PBEsol ΔSCF on r2SCAN+rVV10 geometries gives a surface O atom (bonded to H and Si, and to Ga of the adsorbate; donating an H bond to O; 0.1 Å below the adsorbate-free surface's top heavy atom) beside intact adsorbed GaCl3 on α-cristobalite SiO2(101) with 4.9 single silanols per nm² (coverage 0.61 per nm²) (remark: its lab check passed, but had no case like this) an O 1s BE (vs. E_vac of the adsorbate-free surface, one-point calibration to experiment) of 539.54 eV and an O 1s binding energy shift relative to the substrate peak of 1.60 eV.